First-principles data

Calculations on gaseous AlMe3(PMe3)⁺ (doublet, cation of: trimethyl(trimethylphosphine)aluminium) with ωB97X-D3(BJ) yield a Hirshfeld spin pop. per CH3 ligand (max) of 0.78 and a Hirshfeld spin density on the trimethylphosphine ligand of 0.02.

Calculations on near-interface oxygen vacancy in a-Al<sub>2</sub>O<sub>3</sub>/a-InGaZnO<sub>4</sub> (d = 5.1 Å from interface 2 into a-Al<sub>2</sub>O<sub>3</sub>, local coordination 3 × Al) with r²SCAN (remark: one site in one model; one charge is only metastable; the same calculation in HSE06 missed its lab check) yield a +1/0 trap level above the valence band edge of amorphous InGaZnO<sub>4</sub> of 2.29 eV.

Calculations on the aqueous conversion of [Ge(C3H3O4)(OH)3] (tetrahedral, singlet, ligand bound by 1 carboxyl O, protonated at carboxyl O) to [Ge(C3H2O4)(OH)2(H2O)] (trigonal bipyramidal, singlet, ligand bound by 2 carboxyl O) (balanced by liquid water; ligand, in any protonation state: malonate) with PBE0-D3(BJ)/SMD//B3LYP-D4 with no outer waters (remark: not checked against measurements) yield a ΔG⦵ at 25 °C of 12.3 kJ mol⁻¹.

Calculations on the removal of one surface atom as SiH2(g) on Si(110) bearing one H per top Si atom, following adsorption of 1.6 H per nm² (cell area 1.25 nm²) with RPBE//r2SCAN+rVV10 (remark: not checked against measurements; a rebuilt layer, which a real surface needn't reach; an upper bound) yield a ΔE<sub>removal</sub> at the most favorable site found, with any ligands drawn from the surface of 2.98 eV.

Calculations on diffusion of interstitial zinc in diamond-cubic germanium (path: the lowest for long-range travel, charge +2) with HSE06 yield an E<sub>mig</sub> of 0.23 eV.

Calculations on Si–O bond scission in Si(OSiH<sub>3</sub>)F<sub>2</sub>-OSiH<sub>3</sub>, a molecular model of SiO<sub>2</sub>, via acidic hydrolysis with H<sub>3</sub>O⁺ in water (with 3 extra explicit water molecules and 1 M etchant, via an associative route) with ωB97M-V/C-PCM//B3LYP-D4 (remark: this method missed its lab check; probably too high, as the hydronium must stay beside the bond) yield a G(reactant complex) − G(separated reactants) at 25 °C of 48.8 kJ mol⁻¹, a Gibbs free energy change at 25 °C from the separated reactants to transition state 1 (Si-O bond-forming step) of 82.7 kJ mol⁻¹, a relative free energy ΔG of the adduct IM1 at 25 °C (separated reactants taken as zero) of 84.8 kJ mol⁻¹, a ΔG of TS2 vs. separated reactants (H transfer, 25 °C) of 89.7 kJ mol⁻¹, a second-intermediate free energy referenced to the free reactants (adduct, 25 °C) of 85.0 kJ mol⁻¹ and a relative free energy ΔG of the adduct INT3 at 25 °C with the separated reactants as reference of 84.4 kJ mol⁻¹.

Calculations on a Zn atom (bonded to 4 O; to 5 O without the defect; 3.15 Å from the defect) at interstitial H (charge -1; as H on metal; nearest metals Ga at 1.6 Å, Ga at 2.4 Å, Ga at 2.9 Å, Ga at 3.0 Å and Zn at 3.1 Å) in amorphous gallium-zinc oxide (5:1 Ga:Zn) with HSE06 on r2SCAN geometries (remark: such values missed their lab check; a learned potential made the glass; usually not the lowest form at this charge) yield a C_Q (e²qQ/h) of ⁶⁷Zn of 18.1 MHz.

Calculations on the gas-phase reaction ZnCl2(PH3) → ZnCl2 + PH3 with ωB97M(2)//PBE0-D3(BJ) (remark: not checked against measurements) yield a bond-breaking enthalpy at 298 K of 37.9 kJ mol⁻¹.

With optB88-vdW//r2SCAN+rVV10, we obtain for the reaction [C5H6O2]H* + Hf(MeCp)2Me(OMe) → [C5H6O2]Hf(MeCp)2(OMe)* + CH4 (Hf(MeCp)2Me(OMe) = methoxo(methyl)bis(methylcyclopentadienyl)hafnium) at a full inhibitor layer of acetylacetone (enol) (bound by Hacac → C5H7O2* + ½ H2; 2.5 per nm²), less one molecule per cell, on bare Ru(0001) (1.57 nm² cell) (remark: not checked against measurements) a transition-state energy relative to the separated reactants of 0.31 eV, an E<sub>a</sub> from the adsorbed state of 1.57 eV, a ΔE<sub>rxn</sub> (separated reactants → adsorbed products) of -2.30 eV and an overall reaction energy, separated reactants to separated products of -2.07 eV.

With ωB97M-V//ωB97X-D3(BJ), we obtain for gaseous FeS2⁺ (rearranged, cation of: iron disulfide) (remark: spin-contaminated) a ground state multiplicity M of 4.

With LAK on r2SCAN geometries, we obtain for an O atom (bonded to 4 Zn at 1.92 to 2.05 Å) in amorphous gallium-zinc oxide (1:2 Ga:Zn) (quenched sample no. 1, free of defects) (remark: such values missed their lab check; a learned potential made the glass; the sign means little, as η is near 1) a C_Q (e²qQ/h) of ¹⁷O of 1.93 MHz.

Calculations on an O atom (neighbours Ga at 1.97 Å (which has 5 O), Zn at 2.11 Å (5 O), In at 2.16 Å (5 O), In at 2.33 Å (4 O); 3.54 Å from the defect) at an O vacancy (charge 0; the missing O was bonded to 2 In, 1 Ga and 1 Zn; nearest metals In at 1.9 Å, Zn at 2.0 Å, Ga at 2.0 Å, In at 2.1 Å and Zn at 3.3 Å) in InGaZnO<sub>4</sub> in the amorphous state with LAK on r2SCAN geometries (remark: such values missed their lab check; a learned potential made the glass) yield a C_Q (e²qQ/h) of ¹⁷O of 2.69 MHz and an EFG asymmetry parameter η of 0.70.

Calculations on the reaction AlH* + F* + H2(g) → AlH2* + HF(g) at the added Al atom (originally bonded to 5 F) on α-AlF<sub>3</sub>(01-12) with one extra AlF<sub>3</sub> formula unit (cell area 1.92 nm²) with RPBE//r2SCAN+rVV10 (remark: not checked against measurements; a state may be metastable) yield a ligand uptake energy (negative = exothermic) of 1.87 eV.

With r²SCAN, we obtain for Cl trapped at a vacancy of N in zirconium nitride (space group Fm-3m) (remark: not checked against measurements; the small cell strains the interstitial, raising its energy) a log₁₀(N<sub>vac</sub>/N<sub>host</sub>) for a trapped Cl fraction of 0.5 at T = 100 °C of -74.0, a log₁₀(N<sub>vac</sub>/N<sub>host</sub>) for a trapped Cl fraction of 0.5 at T = 400 °C of -40.8 and a log₁₀(N<sub>vac</sub>/N<sub>host</sub>) for a trapped Cl fraction of 0.5 at T = 800 °C of -25.4.

With PBEsol with a finer k-mesh on r2SCAN+rVV10 geometries, we obtain for a wurtzite Al<sub>0.67</sub>Sc<sub>0.33</sub>N(0001) thin-film capacitor with its top and bottom Al(111) electrodes shorted together (8 cation planes thick, ordered alloy with zigzag chains of the rarer cation, fcc Al strained to fit the film, abrupt single-domain model, with 1/3 N removed for each outermost cation at its top interface, polarized toward the top interface) (remark: the same calculation in HSE06 missed its lab check; an electrode reconstructed) a φ<sub>Bn</sub> at the interface where P points from the electrode into the film of 0.62 eV, an electron SBH at the interface on the head side of the polarization vector of 0.32 eV, a Schottky barrier for holes Φ<sub>Bp</sub> (P away from the contact) of 2.11 eV and a hole Schottky barrier height with polarization pointing toward the interface of 2.42 eV.

Calculations on an O atom (bonded to H and C, and to Cu of the surface) of intact adsorbed BuOH on clean Cu(111) surface (surface coverage 1.14 nm⁻²) with PBEsol ΔSCF on r2SCAN+rVV10 geometries (remark: not checked against measurements) yield a core-level O 1s binding-energy shift (relative to O bonded to H and C in gaseous BuOH, after adding the adsorbate-free surface's work function) of -0.96 eV.